Simulation summary

crystal  space group  system  method  remark  result
Sb-doped stepped Mo(321) (one dopant atom on the Mo site 4.0 Å below the surface)  -  -  rev-vdW-DF2  this method missed its lab check on pure metals  E$_{form}$(Sb_Mo) with respect to SbH$_{3}$(g) − 3/2 H$_{2}$(g) and solid Mo -0.58 eV
4H-silicon carbide  -  silver-for-silicon substitution (AgSi), 4H crystal, h site of the Si sublattice, uncharged defects, spin 2S = 3, n$_{def}$ = 1×10²⁰ cm⁻³  r²SCAN + T-matrix and Boltzmann transport  this method missed its lab check; leaves out scattering by the defect's spin or reorientation  κ$_{lat}$ perpendicular to c at room temperature 166 W m-1 K-1; phonon thermal conductivity parallel to the c-axis at room temperature 145 W m-1 K-1
the reaction CH2C(O)CHC(CH2)O* → CH2C(O)CHC(CH)O* + H* on Rh(111) precovered with 4.0 N per nm²  -  1.01 nm² cell  rev-vdW-DF2  -  r(C···H) of the scissile bond in the transition structure 1.62 Å; magnitude of the TS imaginary frequency with the slab atoms held fixed 739 cm-1; transition-state net Bader charge of the adsorbate -0.56 e; zero-point energy correction to the forward activation energy -0.17 eV
hydrogen-terminated diamond (111) surface with one H on each surface C  -  band of the bend of CH bonded to three C (mixed with the motion of the slab's own bonds; 8 modes per cell) at the reacting site after the step C-H* + MoO2Cl2 → C-MoO2Cl* + HCl, in-plane cell area of 0.9 nm²  DFT-PBEsol  not checked against measurements; the product may have lower forms  integrated IR absorption intensity per cell, polarised along the surface normal 2.1 km/mol
splitting of chemisorbed SiHBr into adsorbed SiBr and a hydrogen adatom on Si-terminated Mo$_{3}$Si(110)  -  -  harmonic transition-state theory on RPBE//rev-vdW-DF2  -  log10 of the forward rate constant in s⁻¹ at 200 °C 10.4; log10 of the forward rate constant in s⁻¹ at 300 °C 10.9; log10 of the forward rate constant in s⁻¹ at 400 °C 11.3
YSi  Cmcm  Si vacancy  RPBE + transition-state theory with r²SCAN vibrations  the same calculation in r2SCAN missed its lab check on diffusion in compounds; a lower path may exist  log10(D$_{defect}$,b / cm² s⁻¹) at 300 °C -34.1
a-InGaZnO$_{4}$ obtained at a quenching rate of 270 K ps⁻¹  -  O atom (bonded to 2 In, 1 Ga and 1 Zn; 3.70 Å from the defect) at interstitial H (charge +1; as a hydroxyl; nearest metals Ga at 2.3 Å, Ga at 2.7 Å, Zn at 2.7 Å, In at 2.8 Å and Zn at 3.0 Å)  DFT-r2SCAN  not checked against measurements; a learned potential made the glass; without the cell's charged background, about 0.2 eV higher per unit of positive charge; with the core hole its sign may differ  initial-state oxygen 1s core-electron binding energy minus its mean value in the film without defects 0.88 eV; defect-induced initial-state shift in the O 1s binding energy of the same atom 0.22 eV
Si(100)-(2×1), with one F on each dimer atom  -  Cl atom (bonded to Si of the surface; one of 2 alike) of reacted Cl2 (split into 2 × Cl (on Si)), coverage 0.85 per nm²  PBEsol ΔSCF on r²SCAN+rVV10 geometries  other products may be lower  Cl 2p3/2 BE (vs. E$_{vac}$ of the adsorbate-free surface, one-point calibration to experiment) 205.35 eV
SiO$_{2}$(101) (α-cristobalite, 4.9 single silanols/nm²)  -  band of the Si-O stretch of O bonded to Ga and Si (one mode per cell) at the reacting site after the step O-H* + GaMe3 → O-GaMe2* + CH4, in-plane cell area of 1.6 nm²  rev-vdW-DF2  the product may have lower forms  average length of the bonds undergoing the stretching vibration 1.612 Å
amorphous In-Ga-Zn oxide (In:Ga:Zn = 5:1:3)  -  O atom (bonded to 3 In and 1 Zn; to 2 In and 2 Zn without the defect; 3.86 Å from the defect) at interstitial H (charge -1; as a hydroxyl; nearest metals Zn at 2.7 Å, In at 2.8 Å, In at 2.8 Å, In at 2.8 Å and Zn at 2.9 Å)  HSE06 on r²SCAN geometries  such values missed their lab check; a learned potential made the glass; it may ionize in a larger cell; metals trap two of the electrons, and in HSE06 such forms are almost never as stable as charge +1; includes a lasting rearrangement of the glass  ¹⁷O quadrupolar coupling constant C_Q 2.75 MHz
bare Cu(111) slab  -  reaction Ru(tmm)(CO)3 → Ru(tmm)(CO)2* + CO* (Ru(tmm)(CO)3 = tricarbonyl(trimethylenemethane)ruthenium) at a full inhibitor layer of ethanol (bound by EtOH → C2H5O* + ½ H2; 4.7 per nm²), less one molecule per cell,, A = 1.48 nm² per cell  rev-vdW-DF2//r²SCAN+rVV10  not checked against measurements; the inhibitors move aside, over an unknown barrier; the top may be a constrained point on the way into the layer  energy of the transition state with respect to the separated reactants 0.88 eV; transition-state destabilization by the inhibitor (positive if raised), inhibited minus uninhibited surface at their respective best sites 0.94 eV
zincite (zinc(II) oxide)  -  hydrogen hopping between interstitial positions, path: the lowest for long-range travel, charge +1  DFT-PBEsol  a rival form or path lies close; not checked against measurements  ΔP$_{min}$, lowest principal value of the transition-state elastic dipole tensor less the orientational average of the ground-state one (P > 0 for expansion) -9.7 eV; second-largest eigenvalue of the migration dipole tensor P$_{sad}$ − ⟨P$_{gs}$⟩, ground state averaged over its orientations, positive sign for dilation -2.9 eV; max. principal value of the migration dipole tensor, transition state minus orientational average of the ground state (> 0 for expansion) -0.9 eV
Ruddlesden-Popper form of Ba$_{2}$HfO$_{4}$  -  (001) epilayer with 0% biaxial strain, sp. gr. I4/mmm  DFT-PBEsol  not checked against measurements  strain energy referenced to the fully relaxed, stress-free cell 0.0 meV per formula unit; in-plane stress (σ$_{xx}$ + σ$_{yy}$)/2 (tensile positive) 0.0 GPa
decomposition of surface-bound NH$_{2}$NH to surface-bound NH$_{2}$N and hydrogen adatom on Ir(211)  -  -  rev-vdW-DF2  -  r(N···H) of the scissile bond in the transition structure 1.42 Å; magnitude of the TS imaginary frequency with the slab atoms held fixed 1332 cm-1; transition-state net Bader charge of the adsorbate -0.18 e; zero-point energy correction to the forward activation energy -0.23 eV
amorphous phase of In-Ga-Zn-O with 2:3:1 cation stoichiometry  -  In atom (bonded to 6 O at 2.05 to 2.27 Å), quenched sample no. 2, free of defects  LAK on r²SCAN geometries  such values missed their lab check, which had only other elements; a learned potential made the glass  ¹¹⁵In quadrupolar coupling constant C_Q 218 MHz
perovskite (BaTiO$_{3}$)_8 containing 1 substitutional Mg at Ba positions  -  sp. gr. P4mm, zero applied stress, pseudo-cubic basis with c ≥ b ≥ a  DFT-PBEsol  not checked against measurements  cell parameter a 3.928 Å; length of lattice vector b 3.928 Å; cell parameter along the c axis 4.113 Å; formula unit volume V$_{fu}$ 63.47 Å^3; mean angle subtended at a shared anion by adjacent octahedral cations 171.3 degrees